formula, case, functional, remark, initial-state In 1s core-level binding energy shift relative to the In average in the defect-free film [eV], initial-state chemical shift of the In 1s XPS binding energy from the same atom's defect-free value [eV]
non-crystalline In–Ga–Zn oxide with [In]:[Ga]:[Zn] = 4:1:1, "In atom (bonded to 5 O; 3.13 Å from the defect) at interstitial H (charge +1; as a hydroxyl; nearest metals In at 2.4 Å, In at 2.6 Å, In at 2.7 Å, Zn at 2.7 Å and In at 3.1 Å)", r2SCAN meta-GGA, "not checked against measurements; a learned potential made the glass; without the cell's charged background, about 0.2 eV higher per unit of positive charge; with the core hole its sign may differ", 0.20, 0.07
InGaZnO4 in the amorphous state, "In atom (bonded to 5 O; to 6 O without the defect; 2.35 Å from the defect) at an O vacancy holding one H (charge +1; as H on metal; the missing O was bonded to 1 In, 2 Ga and 1 Zn; nearest metals Ga at 1.9 Å, Zn at 2.1 Å, In at 2.3 Å, Ga at 2.5 Å and Ga at 2.9 Å)", r2SCAN meta-GGA, "not checked against measurements; a learned potential made the glass; without the cell's charged background, about 0.2 eV higher per unit of positive charge; with the core hole its sign may differ", 0.28, 0.53
non-crystalline In–Ga–Zn oxide with [In]:[Ga]:[Zn] = 5:1:3, "In atom (bonded to 5 O and 1 H; to 5 O without the defect; 2.29 Å from the defect) at interstitial H (charge -1; as H on metal; nearest metals In at 1.8 Å, In at 2.3 Å, In at 2.4 Å, Zn at 2.7 Å and In at 3.4 Å)", r2SCAN meta-GGA, "not checked against measurements; a learned potential made the glass; usually not the lowest form at this charge; includes a lasting rearrangement of the glass; without the cell's charged background, about 0.2 eV higher per unit of positive charge; with the core hole its sign may differ", -0.26, -0.23
amorphous In-Ga oxide (In:Ga = 3:1), "In atom (bonded to 6 O; 3.74 Å from the defect) at interstitial H (charge -1; as a hydroxyl; nearest metals In at 2.6 Å, In at 2.6 Å, In at 2.6 Å, In at 2.8 Å and In at 3.1 Å)", r2SCAN meta-GGA, "not checked against measurements; a learned potential made the glass; it may ionize in a larger cell; metals trap two of the electrons, and in HSE06 such forms are almost never as stable as charge +1; includes a lasting rearrangement of the glass; without the cell's charged background, about 0.2 eV higher per unit of positive charge; with the core hole its sign may differ", -0.48, -0.12
In2O3 in the amorphous state, "In atom (bonded to 7 O; 3.59 Å from the defect) at an O vacancy (charge 0; the missing O was bonded to 3 In; nearest metals In at 1.5 Å, In at 1.8 Å, In at 3.0 Å, In at 3.6 Å and In at 3.7 Å)", r2SCAN meta-GGA, not checked against measurements; a learned potential made the glass; with the core hole its sign may differ, -0.04, -0.05
amorphous In-Ga-Zn oxide (In:Ga:Zn = 4:2:3), "In atom (bonded to 5 O; 3.73 Å from the defect) at an O vacancy holding one H (charge +1; as H on metal; the missing O was bonded to 1 In, 1 Ga and 2 Zn; nearest metals Zn at 1.8 Å, Zn at 2.1 Å, In at 2.5 Å, Ga at 2.9 Å and Zn at 3.4 Å)", r2SCAN meta-GGA, "not checked against measurements; a learned potential made the glass; without the cell's charged background, about 0.2 eV higher per unit of positive charge; with the core hole its sign may differ", -0.10, -0.05
amorphous In-Ga-Zn oxide (In:Ga:Zn = 2:1:2), "In atom (bonded to 4 O and 1 H; to 4 O without the defect; 2.05 Å from the defect) at interstitial H (charge -1; as H on metal; nearest metals Zn at 1.6 Å, In at 2.0 Å, Zn at 2.8 Å, Zn at 3.5 Å and Zn at 3.6 Å)", r2SCAN meta-GGA, "not checked against measurements; a learned potential made the glass; usually not the lowest form at this charge; without the cell's charged background, about 0.2 eV higher per unit of positive charge; with the core hole its sign may differ", -0.33, -0.27
amorphous In-Zn mixed oxide with a molar In-to-Zn ratio of 2:1, "In atom (bonded to 6 O; 3.17 Å from the defect) at interstitial H (charge -1; as a hydroxyl; nearest metals Zn at 2.6 Å, In at 2.7 Å, In at 2.8 Å, Zn at 2.9 Å and In at 3.1 Å)", r2SCAN meta-GGA, "not checked against measurements; a learned potential made the glass; it may ionize in a larger cell; metals trap two of the electrons, and in HSE06 such forms are almost never as stable as charge +1; without the cell's charged background, about 0.2 eV higher per unit of positive charge; with the core hole its sign may differ", -0.23, -0.34
amorphous In-Ga-Zn oxide (In:Ga:Zn = 1:1:2), "In atom (bonded to 5 O; 2.84 Å from the defect) at interstitial H (charge +1; as a hydroxyl; nearest metals Ga at 2.4 Å, Ga at 2.6 Å, In at 2.8 Å, Zn at 3.1 Å and In at 3.3 Å)", r2SCAN meta-GGA, "not checked against measurements; a learned potential made the glass; without the cell's charged background, about 0.2 eV higher per unit of positive charge; with the core hole its sign may differ", 0.32, 0.37
amorphous In-Zn oxide (In:Zn = 1:1), "In atom (bonded to 6 O; to 5 O without the defect; 2.91 Å from the defect) at interstitial H (charge +1; as a hydroxyl; nearest metals In at 2.5 Å, In at 2.6 Å, In at 2.9 Å, In at 3.2 Å and Zn at 3.2 Å)", r2SCAN meta-GGA, "not checked against measurements; a learned potential made the glass; includes a lasting rearrangement of the glass; without the cell's charged background, about 0.2 eV higher per unit of positive charge; with the core hole its sign may differ", 0.08, 0.16
amorphous In-Zn mixed oxide with a molar In-to-Zn ratio of 1:3, "In atom (with a share of the trapped electrons; neighbours O at 2.13, 2.25, 2.25 and 2.27 Å; nearest metal Zn at 2.70 Å; 4.24 Å from the defect) at interstitial H (charge -1; as a hydroxyl; nearest metals Zn at 2.2 Å, Zn at 2.3 Å, In at 2.5 Å, In at 2.6 Å and In at 2.6 Å)", r2SCAN meta-GGA, "not checked against measurements; a learned potential made the glass; it may ionize in a larger cell; metals trap two of the electrons, and in HSE06 such forms are almost never as stable as charge +1; includes a lasting rearrangement of the glass; without the cell's charged background, about 0.2 eV higher per unit of positive charge; with the core hole its sign may differ", 0.31, 0.30
amorphous In-Ga oxide (In:Ga = 2:1), "In atom (bonded to 6 O; 3.83 Å from the defect) at interstitial H (charge -1; as a hydroxyl; nearest metals Ga at 2.3 Å, In at 2.6 Å, Ga at 2.7 Å, In at 3.0 Å and Ga at 3.5 Å)", r2SCAN meta-GGA, "not checked against measurements; a learned potential made the glass; it may ionize in a larger cell; metals trap two of the electrons, and in HSE06 such forms are almost never as stable as charge +1; includes a lasting rearrangement of the glass; without the cell's charged background, about 0.2 eV higher per unit of positive charge; with the core hole its sign may differ", -0.34, -0.09
amorphous In-Ga-Zn oxide (In:Ga:Zn = 3:1:2), "In atom (with a share of the trapped electrons; neighbours O at 2.05, 2.14, 2.15 and 2.37 Å; nearest metal In at 2.82 Å; 5.1 Å from the defect) at interstitial H (charge -1; as a hydroxyl; nearest metals Zn at 2.3 Å, In at 2.4 Å, In at 2.7 Å, In at 2.8 Å and In at 3.0 Å)", r2SCAN meta-GGA, "not checked against measurements; a learned potential made the glass; metals trap two of the electrons, and in HSE06 such forms are almost never as stable as charge +1; includes a lasting rearrangement of the glass; without the cell's charged background, about 0.2 eV higher per unit of positive charge; with the core hole its sign may differ", 0.21, 0.12
amorphous In-Ga-Zn oxide (In:Ga:Zn = 10:1:1), "In atom (bonded to 5 O and 1 H; to 5 O without the defect; 2.13 Å from the defect) at an O vacancy holding two H (charge +2; as one H on metal and a hydroxyl; the missing O was bonded to 4 In; nearest metals In at 2.1 Å, In at 2.2 Å, In at 2.3 Å, In at 2.3 Å and In at 3.4 Å)", r2SCAN meta-GGA, "not checked against measurements; a learned potential made the glass; without the cell's charged background, about 0.2 eV higher per unit of positive charge; with the core hole its sign may differ", 0.53, 0.44
amorphous In-Ga-Zn oxide (In:Ga:Zn = 2:1:3), "In atom (bonded to 6 O; 2.54 Å from the defect) at interstitial H (charge -1; as a hydroxyl; nearest metals Ga at 2.4 Å, Zn at 2.5 Å, Zn at 2.5 Å, In at 2.5 Å and Zn at 2.6 Å)", r2SCAN meta-GGA, "not checked against measurements; a learned potential made the glass; it may ionize in a larger cell; metals trap two of the electrons, and in HSE06 such forms are almost never as stable as charge +1; includes a lasting rearrangement of the glass; without the cell's charged background, about 0.2 eV higher per unit of positive charge; with the core hole its sign may differ", -0.19, -0.20
amorphous In-Ga-Zn oxide (In:Ga:Zn = 5:1:6), "In atom (neighbours O at 2.02, 2.05, 2.13 and 2.13 Å; nearest metal Zn at 3.04 Å; 2.29 Å from the defect) at an O vacancy (charge +2; the missing O was bonded to 1 In, 1 Ga and 2 Zn; nearest metals Zn at 2.0 Å, Ga at 2.1 Å, In at 2.3 Å, Zn at 2.8 Å and Zn at 3.0 Å)", r2SCAN meta-GGA, "not checked against measurements; a learned potential made the glass; without the cell's charged background, about 0.2 eV higher per unit of positive charge; with the core hole its sign may differ", 0.61, 0.97